{"formula": "pre-reaction complex of the gas-phase protolysis TaCl5 + (CH3)2NNH2 → Ta(CH3N(CH3)NH)Cl4 + HCl", "case": "singlet", "xc": "PBE0-D3(BJ)//ωB97X-D3(BJ)", "remark": "not checked against measurements", "enthalpy minus the summed enthalpies of the isolated reactants, all at 298 K [kJ/mol]": -110.6}
{"formula": "RuI2(CO) → RuI(CO) + I (gas phase)", "xc": "PBE0-D3(BJ)//ωB97X-D3(BJ)", "remark": "not checked against measurements; a ground state's spin is unsure", "bond dissociation energy D_0 [eV]": 2.52}
{"formula": "amorphous SiO2 with 4.1 OH per nm²", "case": "band of the O-H stretch of hydrogen-bonded OH bonded to Si (the lower in wavenumber of 2 such; one mode per cell) at the reacting site before the step O-H* + SiH3(NiPr2) → O-SiH3* + HNiPr2, 1.5 nm² cell", "xc": "rev-vdW-DF2", "remark": "not checked against measurements; one small patch, and a learned potential made the glass", "infrared intensity per cell for polarization perpendicular to the surface [km/mol]": 30}
{"formula": "W(CH2)(CH3)(ads) → W(CH3)(ads) + CH2(ads) on W(110)", "xc": "RPBE//rev-vdW-DF2", "remark": "this method puts whole depositions too far uphill", "surface reaction energy ΔE, each adsorbate in its own cell [eV]": -0.25}
{"formula": "reaction TaNBr* → TaN* + Br* on N-terminated ε-TaN(10-11)", "xc": "RPBE//rev-vdW-DF2", "remark": "this method puts whole depositions too far uphill", "surface reaction energy ΔE, each adsorbate in its own cell [eV]": 0.23}
{"formula": "SiF3(NH2) + H2O → NH3 + SiF3(OH) (in water)", "case": "undissociated molecules at 1 mol/L in pure water, no explicit solvent", "xc": "r2SCAN-D4/SMD//B3LYP-D4", "remark": "checked against only a few measurements", "free energy of reaction ΔG_r (T = 25 °C) [kJ/mol]": -34.6}
{"formula": "the reaction SiBr3CH3* → SiBr2CH3* + Br* on Si-terminated C49-TiSi2(021) (axes a < c < b)", "xc": "RPBE//rev-vdW-DF2", "remark": "not checked against measurements", "surface reaction energy ΔE, each adsorbate in its own cell [eV]": -0.64}
{"formula": "SiH2SiH2 adsorbed on Si-terminated CoSi2(111)", "xc": "rev-vdW-DF2", "remark": "a bond is so stretched that an adsorbate may be little more than its pieces; some starts fell apart, so it may be short-lived", "closest Si(ads)–Co(surf) contact [angstrom]": 2.27, "shortest bond from adsorbate Si to surface Si [angstrom]": 2.39, "Si–H bond length in the adsorbate [angstrom]": 1.50}
{"formula": "the reaction CHC(O)CHC(C)O* → CC(O)CHC(C)O* + H* on Rh(211)", "xc": "harmonic transition-state theory on optB88-vdW//rev-vdW-DF2", "remark": "the same calculation in rev-vdW-DF2 missed its lab check on barriers", "base-10 logarithm of the forward reaction rate constant in s⁻¹ at 200 °C": 8.1, "base-10 logarithm of the forward reaction rate constant in s⁻¹ at 300 °C": 9.0, "base-10 logarithm of the forward reaction rate constant in s⁻¹ at 400 °C": 9.7, "log10 of the reverse rate coefficient in s⁻¹ per surface site at 300 °C, for unit coverages of the reacting species": 4.0}
{"formula": "bare (111) face of copper", "case": "reaction SiMe3(OMe) → C4H11OSi* + H* (by C-H scission; SiMe3(OMe) = methoxytrimethylsilane), 0.88 nm² cell, gas at 10 Pa", "xc": "transition-state theory on rev-vdW-DF2//r2SCAN+rVV10", "remark": "this method missed its lab check on sticking probabilities", "Arrhenius activation energy of the reaction from the adsorbed state at 250 °C [eV]": 1.16, "log10 of the surface reaction rate constant relative to the adsorbed state, k in s⁻¹, T = 250 °C": 1.0, "log10 of the reverse rate constant in s⁻¹ at 250 °C": 6.7, "log10 of the reaction probability at 250 °C": -12.5}
{"formula": "CuAl2", "sg": "I4/mcm", "case": "free-standing 1.35 nm diameter [100] nanowire, 60 atoms per repeat, as Al40Cu20", "xc": "RPBE on rescaled r2SCAN geometries", "remark": "partly reconstructed from the ideal cut", "Fermi-level DOS per atom [states/(eV atom)]": 0.495}
{"formula": "atomic B on Mo(321)", "xc": "r2SCAN+rVV10//rev-vdW-DF2", "remark": "the same calculation in rev-vdW-DF2 missed its lab check", "formation energy with BH3(g) and H2(g) as reference states [eV]": -1.43}
{"formula": "ZnMe2 adsorbed on bare bixbyite In2O3(111)", "case": "coverage 0.56 per nm², reacted: split into ZnCH3 (on O) and CH3 (on O), 1 Zn-C bond opened", "xc": "r2SCAN+rVV10", "remark": "not checked against measurements; electrons probably enter the slab's conduction band, so it's sensitive to the cell and method; other products may be lower", "adsorption energy of the reacted state relative to the gas-phase molecule (negative if exothermic) [eV]": -1.98}
{"formula": "gaseous CH2SH", "case": "name: sulfanylmethyl radical", "xc": "ωB97M-V//ωB97X-D3(BJ)", "C 2p AO contribution to the ionized MO (vertical ionization) [%]": 64, "S 3p AO contribution to the ionized MO (vertical ionization) [%]": 33, "RMS radius of the orbital vacated by vertical ionization [angstrom]": 1.5}
{"formula": "Zr(NMe2)4 adsorbed on bare rutile TiO2(110)", "case": "coverage 0.87 per nm², intact", "xc": "r2SCAN+rVV10", "remark": "partly dissociated, with a bond stretched by over 18%; the gap nearly closes, so it's sensitive to the cell and method; at best metastable, as a reacted form is lower in r2SCAN+rVV10", "energy cost of deforming the surface to its adsorbed geometry [eV]": 3.01, "adsorbate distortion energy [eV]": 3.83, "interaction energy between the distorted adsorbate and distorted surface [eV]": -9.65, "nonlocal dispersion component of E_ads [eV]": -1.23}
{"formula": "amorphous In-Ga-Zn oxide (In:Ga:Zn = 1:3:2)", "case": "In atom (with a share of the trapped electrons; neighbours O at 2.11, 2.19 and 2.33 Å; nearest metal Ga at 2.99 Å; 2.05 Å from the defect) at an O vacancy holding one H (charge -1; as H on metal; the missing O was bonded to 2 In and 1 Ga; nearest metals Ga at 1.8 Å, In at 1.8 Å, In at 2.0 Å, Ga at 3.2 Å and Ga at 3.2 Å)", "xc": "LAK on r2SCAN geometries", "remark": "such values missed their lab check, which had only other elements; a learned potential made the glass; it may ionize in a larger cell; metals trap two of the electrons, and in HSE06 such forms are almost never as stable as charge +1", "¹¹⁵In quadrupolar coupling constant C_Q [MHz]": -355, "electric-field-gradient (EFG) asymmetry η": 0.45}